With anisotropic Eliashberg theory in PBEsol, we obtain for Li₄Ca₃Si₄ (lithium calcium silicide) in Immm a superconducting temperature by anisotropic Eliashberg theory of 5.6 K.

Calculations on Ca₃H₄Br₂ in I4/mmm with HSE06 yield a calculated least direct gap of 3.97 eV.

Calculations on ordered Hg₀.₂₅Zn₀.₇₅Se in Pmm2 with HSE06 yield a magnetic moment of 0.00 μB/atom.

Calculations on Be₂Sr₃P₂F₄ in I4/mmm with HSE06 yield a calculated least direct gap of 2.12 eV.